Simulation summary

compound	space group	case	theory	remark	result
cubic magnesium monoxide	Fm-3m	vanadium-on-Mg substitution, charge +2, spin 1/2, about D4h symmetry, nucleus: V with 6 O at 1.90 to 1.99 Å, part of the defect and with the most spin	DD-PBE0 on HSE06 geometries	-	Voronoi spin population of the atom 0.970 electrons
zinc blende GaN with Zn on 37.5% of the cation sites and Mo on 12.5% of the cation sites	-	stress-free, one quasi-random Ga24Zn18Mo6N48 cell	r²SCAN	not checked against measurements	unit-cell edge length a 4.572 Å
F-covered Rh(111) at a coverage of 24.1 F atoms/nm², starting from the clean surface	-	removal of one surface atom as RhF3(g), A = 0.75 nm² per surface cell	r²SCAN+rVV10	not checked against measurements; a rebuilt layer, which a real surface needn't reach; an upper bound; r2SCAN+rVV10's magnetism here may be an artefact	energy cost of removal at the easiest site found, with any ligands abstracted from the surface 4.42 eV
amorphous Ga2O3	-	Ga atom (bonded to 4 O; to 5 O without the defect; 3.45 Å from the defect) at interstitial H (charge -1; as a hydroxyl; nearest metals Ga at 2.4 Å, Ga at 2.5 Å, Ga at 2.8 Å, Ga at 3.0 Å and Ga at 3.0 Å)	r²SCAN	not checked against measurements; a learned potential made the glass; metals trap two of the electrons; includes a lasting rearrangement of the glass; without the cell's charged background, about 0.2 eV higher per unit of positive charge; with the core hole its sign may differ	initial-state Ga 1s binding energy relative to the average for gallium in the defect-free film 0.72 eV; initial-state ΔBE(Ga 1s) vs. the same atom without the defect 0.56 eV
baddeleyite (zirconium(IV) oxide)	-	Mg–Ta defect pair (Mg_Zr–Ta_Zr), charge -2, spin 1/2, about C1 symmetry, nucleus: Zr with 7 O at 2.06 to 2.28 Å, 3.45 Å from the atom with the most spin	r²SCAN on HSE06 geometries	not checked against measurements	quadrupolar coupling constant of ⁹¹Zr -22.9 MHz
Si(100)-(2×1), with one NH2 and one H on each dimer, and every NH2 on the same side of the row	-	surface Si atom (bonded to N and 2 Si, and to O of the adsorbate; 1.5 Å below the adsorbate-free surface's top heavy atom) beside reacted hexafluoroacetylacetone (enol) (inserted into a surface Si-Si bond), coverage 0.85 per nm²	r²SCAN ΔSCF on r²SCAN+rVV10 geometries	its lab check passed, but had no case like this; other products may be lower	Si 2p3/2 core ionization energy (relative to the vacuum level of the surface with no adsorbate, calibrated using one experimental peak) 104.91 eV; Si 2p3/2 BE shift from the substrate signal 1.66 eV; Si 2p3/2 BE shift from the substrate line (initial-state part only) 0.98 eV; final-state term of ΔE_B(Si 2p3/2) relative to the substrate peak 0.68 eV
zircon-type ZrSiO4	-	Al–H defect pair (Al_Si–H_i), ground-state configuration in each charge state	HSE06	the pair may not be bound; not checked against measurements	relaxation volume in charge state -2 with the Fermi level at the valence band maximum 9.0 Å^3; Ω_rel for q = -2 with E_F at the conduction-band minimum 0.2 Å^3; dE_f/dε_∥ ((001) biaxial strain, tension positive, charge state -2, E_F = E_VBM) -28 meV/%; strain derivative of the defect formation energy for uniaxial stress along [100] (tensile strain positive), charge state -2, E_F at the VBM, minimum over defect orientations -25 meV/%; maximum strain derivative of the defect formation energy over orientations, uniaxial tension along [100], charge state -2, Fermi level at the VBM -2 meV/%
bare Cu(100)	-	O atom (bonded to 2 O) of intact adsorbed O3, coverage 0.99 per nm²	r²SCAN+rVV10	at best metastable, as a reacted form is lower	shortest O–O bond length 1.43 Å; largest bonded O–O distance 1.44 Å; height relative to the topmost heavy atom of the surface before adsorption 2.3 Å
bare monoclinic HfO2(-111)	-	O atom (bonded to C, and to Hf of the surface) of intact adsorbed CF3COOH, coverage 0.76 per nm²	r²SCAN ΔSCF on r²SCAN+rVV10 geometries	not checked against measurements; at best metastable, as a reacted form is lower; a bond of the surface opens	ΔBE(O 1s) vs. O bonded to C in CF3COOH(g) -2.74 eV; ΔBE_initial(O 1s) vs. O bonded to C in CF3COOH(g) -0.80 eV; final-state contribution to the O 1s core-level shift relative to O bonded to C in gas-phase CF3COOH -1.94 eV
amorphous oxide of Ga and Zn in the atomic ratio 5:1	-	O atom (bonded to 2 Ga and 1 Zn; 2.94 Å from the defect) at an O vacancy (charge +2; the missing O was bonded to 2 Ga and 1 Zn; nearest metals Ga at 2.1 Å, Ga at 2.5 Å, Zn at 2.6 Å, Ga at 2.9 Å and Ga at 3.3 Å)	r²SCAN	such values missed their lab check; a learned potential made the glass; includes a lasting rearrangement of the glass	¹⁷O quadrupolar coupling constant C_Q 6.13 MHz; asymmetry parameter η of the electric field gradient tensor 0.23
Mo	Im-3m	ordered alloy with Os on 1 of 16 Mo sites, neutral Mo15Os cell of symmetry Pm-3m	PBEsol	-	mean lattice parameter ⟨a⟩ (host-cell basis) 3.125 Å
amorphous oxide of In and Zn in the atomic ratio 5:1	-	Zn atom (bonded to 4 O; to 5 O without the defect; 3.13 Å from the defect) at an O vacancy holding one H (charge +1; as H on metal; the missing O was bonded to 4 In; nearest metals In at 2.0 Å, In at 2.4 Å, In at 2.5 Å, In at 2.7 Å and Zn at 3.1 Å)	HSE06 on r²SCAN geometries	such values missed their lab check; a learned potential made the glass	C_Q (e²qQ/h) of ⁶⁷Zn 44.9 MHz
post-reactive complex for PtHCl(CO)2 + AlH3 → PtH2(CO)2 + AlH2Cl (ligand exchange, gas phase)	-	S = 0	ωB97M-V//ωB97X-D3(BJ)	not checked against measurements	relative enthalpy at 298 K (vs. separated reactants) -186.4 kJ/mol
outward diffusion of P at the Ru(10-10) surface	-	1.4 P atoms/nm², from its most stable site 2.15 to 4.3 Å deep to that on the surface	r²SCAN+rVV10 on rescaled rev-vdW-DF2 geometries	not checked against measurements; metastable, as a structure with a displaced host atom lies over 1 eV lower; the saddle leads to a state with a displaced host atom; not the effective barrier, as the route passes a lower minimum that would trap the atom	E_TS − E_IS without zero-point energy 0.01 eV
tetragonal strontium titanium trioxide	I4/mcm	Co-on-Ti substitution (Co_Ti), charge +1, spin 1, about C1 symmetry, nucleus: O with 1 Ti at 1.88 Å, 1 Co at 1.99 Å and 3 Sr at 2.68 to 2.77 Å, 1.99 Å from the atom with the most spin	HSE06	a lower, rearranged state exists; some of the distortion may be the host's own	local p-channel spin population (PAW-sphere projection) -0.016 electrons
rutile titanium(IV) oxide	-	W-on-Ti substitution (W_Ti), N↑ − N↓ equivalent to 1 μB at q = +1 and 2 μB at q = 0	HSE06	depends on the cell's size	configuration-coordinate difference ΔQ between the q = +1 and q = 0 equilibrium geometries 1.89 amu^½ Å; largest atomic displacement between the +1 and 0 charge states 0.10 Å
a-HfSiO4	-	reaction Si-O + HBr → Si-Br + H-O of one molecule with one Si-O bond, at one 1.61 Å bond chosen for a low-energy saddle point, where the Si under attack has 4 O neighbours and the leaving O has 1 Si and 1 Hf, its other bond lying at 109° to this one	rev-vdW-DF2 on r²SCAN+rVV10 geometries	the same calculation in r2SCAN+rVV10 missed its lab check on reaction energies; a learned potential made the glass; other bonds change too; the search is unsure in glasses with a metal; the attacked bond doesn't fully break	overall reaction energy from the free gas molecule and guest-free glass to the product (negative if downhill) 0.31 eV
uncoated AlN(10-10) substrate	-	ordered monolayer of the phosphonic acid C11H26NO3P (R-PO(OH)2 → RPO3H* + H*, R = 11-aminoundecyl, H* on a surface anion)	BEEF-vdW on rev-vdW-DF2 geometries	not checked against measurements; a small difference, which magnifies errors; at one density or more, protons moved, so the layer isn't quite the equation's product; at one density or more, the molecules pull a cation off the surface, and may etch it	ΔE_rxn per additional molecule for a coverage change from 3.24 to 4.32 nm⁻² (exothermic if negative) -3.3 eV
H2(a) → 2 H(a) over Ir(211) predosed with O to 9.1 atoms/nm²	-	lateral cell area: 1.09 nm²	rev-vdW-DF2	not checked against measurements; a pose with a barely broken bond is lower; an adsorbed state may be short-lived; the layer rearranges into a lower form than its reference; the layer has a lower arrangement that the search missed; the search may have missed a lower arrangement of the layer	reaction energy with each species adsorbed separately -0.73 eV
cubic ordered AlSb0.75As0.25	P-43m	Na-on-Al substitution (Na_Al), chemically ordered alloy	DD-RSH-CAM	-	photoluminescence linewidth at 300 K for recombination of a conduction-band electron with the defect in charge state -1 0.27 eV
ZnF2(110) surface	-	ligand transfer F* + SnCl4 → Cl* + SnFCl3, which hands Cl to a top Zn atom (originally bonded to 5 F), A = 1.65 nm² per surface cell	r²SCAN+rVV10	not checked against measurements; the product has a lower form	overall reaction energy, separated reactants to separated products 0.60 eV; product desorption energy 2.51 eV
amorphous mixed oxide of indium, gallium and zinc in the atomic proportions 3:1:1	-	Ga atom (bonded to 4 O; 3.94 Å from the defect) at interstitial H (charge +1; as a hydroxyl; nearest metals In at 2.6 Å, In at 2.6 Å, In at 2.6 Å, Ga at 2.7 Å and In at 2.8 Å)	HSE06 on r²SCAN geometries	such values missed their lab check; a learned potential made the glass; includes a lasting rearrangement of the glass	⁷¹Ga quadrupolar coupling constant C_Q -15.0 MHz
CH3 adsorbed on Co/Si-terminated CoSi(100) precovered with 3.2 Me-amd per nm²	-	1.56 nm² cell, Me-amd: N,N'-dimethylacetamidinate	rev-vdW-DF2	this method missed its lab check on clean surfaces; the layer has a lower arrangement that the search missed	chemisorption or physisorption energy (negative if bound) -2.06 eV
SiHCl3 adsorbed on Si-terminated IrSi(011) (axes b < a < c) precovered with 2.5 CH2CHCH2 per nm²	-	1.57 nm² cell	r²SCAN+rVV10//rev-vdW-DF2	the same calculation in rev-vdW-DF2 missed its lab check on clean surfaces	chemisorption or physisorption energy (negative if bound) -0.42 eV; change in E_ads with respect to the pristine surface (positive = less strongly bound) 0.13 eV
the reaction Al(CH3CH(CH2)CH3)Cl* → Al(CH3CH(CH2)CH3)* + Cl* on Al/Ru-terminated RuAl(110)	-	-	r²SCAN+rVV10//rev-vdW-DF2	this method puts whole depositions too far uphill; the slab's lower magnetic state isn't used	reaction energy with each species adsorbed separately 0.05 eV
HfC	Fm-3m	W migration by the vacancy mechanism, on Hf's site, paired with a vacancy of Hf	PBEsol on r²SCAN geometries	not checked against measurements	vacancy–solute binding energy, positive for attraction 0.64 eV
amorphous mixed oxide of indium, gallium and zinc in the atomic proportions 1:1:2	-	Zn atom (with a share of the trapped electrons; neighbours O at 1.95, 2.00 and 2.13 Å; nearest metal Zn at 2.49 Å; 1.78 Å from the defect) at an O vacancy (charge 0; the missing O was bonded to 1 In, 1 Ga and 2 Zn; nearest metals Zn at 1.8 Å, In at 1.9 Å, Zn at 1.9 Å, Ga at 2.5 Å and Zn at 3.4 Å)	LAK ΔSCF on r²SCAN geometries	not checked against measurements; a learned potential made the glass	Zn 2p core-level shift (CLS) from the mean Zn binding energy in the pristine film 0.04 eV
hydroxylated α-Al2O3 (0001) facet with bridge-bonded OH at a surface concentration of 15.3/nm²	-	C atom (bonded to 3 H and N; one of 6 alike) of intact adsorbed Al(NMe2)3, θ = 0.73 nm⁻²	r²SCAN on r²SCAN+rVV10 geometries	-	Q_Bader of C (ground state) 0.42 e; Bader charge of C with the core hole (hole charge included) -0.76 e; increase in the adsorbate's Bader electron population with the core hole (an overestimate of the charge transfer) 0.08; max–min spread in initial-state C 1s chemical shifts among like atoms 0.42 eV
single Cu adatom at a close-packed step on vicinal Au(100)	-	-	transition-state theory on PBEsol with r²SCAN+rVV10's prefactor	the same calculation in r2SCAN+rVV10 missed its lab check on barriers; the prefactor is assumed, and may be tenfold off	step-edge exchange rate per path for adatom descent at 25 °C 6200 s⁻¹; step-edge exchange rate per path for adatom descent at 100 °C 370000 s⁻¹; step-edge exchange rate per path for adatom descent at 250 °C 3.9e+07 s⁻¹; step-edge exchange rate per path for adatom descent at 400 °C 5.2e+08 s⁻¹
cubic boron nitride	F-43m	vanadium-on-B substitution, charge +1, spin 1/2, about D2d symmetry, nucleus: B with 4 N at 1.55 to 1.57 Å, 4.44 Å from the atom with the most spin, mean of 8 alike	HSE06	in a test radical the isotropic part was over 25% off the all-electron value	isotropic ¹¹B hyperfine coupling constant 0.27 MHz; ¹¹B anisotropic hyperfine constant b (A∥ = a + 2b) 0.28 MHz
zinc-blende gallium monoarsenide	F-43m	Zr-on-Ga substitution (Zr_Ga), charge 0, spin 1/2, about D2 symmetry, nucleus: Ga with 4 As at 2.45 Å, 8.03 Å from the atom with the most spin, mean of 4 alike	DD-PBE0 on HSE06 geometries	the isotropic part lacks core polarization	⁶⁹Ga isotropic hyperfine coupling 6.05 MHz; dipolar hyperfine coupling T(⁶⁹Ga) (A∥ = A_iso + 2T) 0.21 MHz
single Ca atom on freestanding monolayer 1H-WS2 with an O_S substitutional defect in the upper face	-	at its adsorption site for approach from above	r²SCAN+rVV10	this method missed its lab check	Δz from the sheet mid-plane (positive upward) 3.10 Å